DFT results

r2SCAN+rVV10 and r2SCAN gives Sn4Se3S (#6) an elastic constant C46 of 0.0 GPa.
r2SCAN+rVV10 and r2SCAN gives Sr2BiInS5 (#36) an elastic constant C44 of 25.5 GPa, an elastic constant C55 of 37.5 GPa and an elastic constant C66 of 27.0 GPa.
r2SCAN predicts that Zn2P2S7 (C2) has an elastic constant C44 of 15.7 GPa, an elastic constant C55 of 16.4 GPa, an elastic constant C66 of 27.4 GPa, an elastic constant C15 of -7.0 GPa, an elastic constant C25 of 7.5 GPa and an elastic constant C35 of 16.6 GPa.
r2SCAN predicts that BiPdSbO6 (#149) has an elastic constant C11 of 270 GPa, an elastic constant C12 of 135 GPa, an elastic constant C13 of 109 GPa, an elastic constant C33 of 170 GPa, an elastic constant C44 of 73.9 GPa and an elastic constant C15 of 17.2 GPa.
r2SCAN+rVV10 and r2SCAN gives Ag2HgSiTe2Se2 (#5) an elastic constant C44 of 12.4 GPa, an elastic constant C55 of 11.2 GPa, an elastic constant C66 of 17.4 GPa, an elastic constant C15 of -5.7 GPa, an elastic constant C25 of 0.5 GPa and an elastic constant C35 of 5.9 GPa.
r2SCAN+rVV10 and r2SCAN predicts that MgZn2Te3 (#9) has an elastic constant C11 of 77.9 GPa, an elastic constant C12 of 34.7 GPa, an elastic constant C13 of 28.7 GPa, an elastic constant C22 of 78.4 GPa, an elastic constant C23 of 29.5 GPa and an elastic constant C33 of 82.3 GPa.
r2SCAN gives MgZnTi2O6 (#146) an elastic constant C15 of 1.2 GPa.
r2SCAN gives KBPO4F (#9) an elastic constant C46 of -0.3 GPa.
r2SCAN gives SrGaPO (#186) an elastic constant C11 of 144 GPa, an elastic constant C12 of 51.5 GPa, an elastic constant C13 of 42.1 GPa, an elastic constant C33 of 107 GPa and an elastic constant C44 of 39.8 GPa.
r2SCAN gives Cu2GaBS4 (#82) an elastic constant C16 of -1.0 GPa.
r2SCAN predicts that SbP3O9 (#9) has an elastic constant C44 of 20.2 GPa, an elastic constant C55 of 32.2 GPa, an elastic constant C66 of 19.8 GPa, an elastic constant C15 of -5.3 GPa, an elastic constant C25 of 10.9 GPa and an elastic constant C35 of 10.2 GPa.
r2SCAN+rVV10 and r2SCAN predicts that GaAl2Sb3 (#9) has an elastic constant C11 of 107 GPa, an elastic constant C12 of 35.5 GPa, an elastic constant C13 of 29.1 GPa, an elastic constant C22 of 107 GPa, an elastic constant C23 of 29.2 GPa and an elastic constant C33 of 113 GPa.
r2SCAN+rVV10 and r2SCAN predicts that LaY2ScSe6 (#146) has an elastic constant C15 of 3.2 GPa.
r2SCAN predicts that Pb3ZrTi2O9 (#25) has an elastic constant C11 of 220 GPa, an elastic constant C12 of 89.6 GPa, an elastic constant C13 of 78.6 GPa, an elastic constant C22 of 234 GPa, an elastic constant C23 of 77.2 GPa and an elastic constant C33 of 69.9 GPa.
r2SCAN predicts that lithium metasilicate (Li2SiO3) (#36) has an elastic constant C44 of 76.1 GPa, an elastic constant C55 of 57.5 GPa and an elastic constant C66 of 42.0 GPa.
r2SCAN+rVV10 and r2SCAN predicts that AsSeS (#4) has an elastic constant C11 of 23.9 GPa, an elastic constant C12 of 8.3 GPa, an elastic constant C13 of 9.4 GPa, an elastic constant C22 of 19.4 GPa, an elastic constant C23 of 8.7 GPa and an elastic constant C33 of 21.4 GPa.
r2SCAN+U and HSE06 gives ZnCr2SnO6 (R3) an elastic constant C15 of 6.1 GPa.
PBEsol+U gives TiTaO4 (I41md) an elastic constant C11 of 460 GPa, an elastic constant C12 of 33.5 GPa, an elastic constant C13 of 151 GPa, an elastic constant C33 of 365 GPa, an elastic constant C44 of 93.3 GPa and an elastic constant C66 of 40.3 GPa.
r2SCAN+rVV10 and r2SCAN gives In3AsSe2S (Pmn21) an elastic constant C44 of 19.2 GPa, an elastic constant C55 of 22.7 GPa and an elastic constant C66 of 5.1 GPa.
r2SCAN gives Sr7CaPt2O12 (R32) an elastic constant C11 of 172 GPa, an elastic constant C12 of 72.6 GPa, an elastic constant C13 of 66.9 GPa, an elastic constant C33 of 229 GPa, an elastic constant C44 of 64.1 GPa and an elastic constant C14 of 7.1 GPa.
r2SCAN+rVV10 and r2SCAN predicts that MgCd3Se4 (#215) has an elastic constant C11 of 64.2 GPa, an elastic constant C12 of 47.7 GPa and an elastic constant C44 of 22.3 GPa.
r2SCAN predicts that Ag2BiAlS4 (#31) has an elastic constant C44 of 6.3 GPa, an elastic constant C55 of 13.8 GPa and an elastic constant C66 of 13.2 GPa.
r2SCAN gives Nd3Sb5O12 (#217) an elastic constant C11 of 127 GPa, an elastic constant C12 of 32.1 GPa and an elastic constant C44 of 39.2 GPa.
r2SCAN gives RuSeS (#31) an elastic constant C44 of 120 GPa, an elastic constant C55 of 72.9 GPa and an elastic constant C66 of 124 GPa.
r2SCAN gives Rb2Al2Si3O10 (#43) an elastic constant C11 of 45.0 GPa, an elastic constant C12 of 25.7 GPa, an elastic constant C13 of 10.2 GPa, an elastic constant C22 of 55.3 GPa, an elastic constant C23 of 8.4 GPa and an elastic constant C33 of 87.2 GPa.
r2SCAN+rVV10 and r2SCAN predicts that AgInTeSe (#9) has an elastic constant C11 of 68.8 GPa, an elastic constant C12 of 32.9 GPa, an elastic constant C13 of 43.5 GPa, an elastic constant C22 of 70.5 GPa, an elastic constant C23 of 44.4 GPa and an elastic constant C33 of 58.6 GPa.
r2SCAN gives BaMgO2 (P3121) an elastic constant C11 of 144 GPa, an elastic constant C12 of 64.1 GPa, an elastic constant C13 of 55.8 GPa, an elastic constant C33 of 140 GPa, an elastic constant C44 of 45.2 GPa and an elastic constant C14 of -3.4 GPa.
r2SCAN gives CaZnSi2N4 (#82) an elastic constant C16 of 3.1 GPa.
r2SCAN+rVV10 and r2SCAN gives AsS2 (C2) an elastic constant C44 of 4.0 GPa, an elastic constant C55 of 4.8 GPa, an elastic constant C66 of 19.9 GPa, an elastic constant C15 of 0.9 GPa, an elastic constant C25 of -0.3 GPa and an elastic constant C35 of -0.8 GPa.
r2SCAN predicts that BaGeSi3O9 (#188) has an elastic constant C11 of 223 GPa, an elastic constant C12 of 78.0 GPa, an elastic constant C13 of 91.4 GPa, an elastic constant C33 of 261 GPa and an elastic constant C44 of 65.8 GPa.
r2SCAN gives γ-lead tetragermanate an elastic constant C46 of -15.8 GPa.
r2SCAN predicts that La3ScO6 (#36) has an elastic constant C11 of 187 GPa, an elastic constant C12 of 71.8 GPa, an elastic constant C13 of 82.7 GPa, an elastic constant C22 of 179 GPa, an elastic constant C23 of 75.3 GPa and an elastic constant C33 of 243 GPa.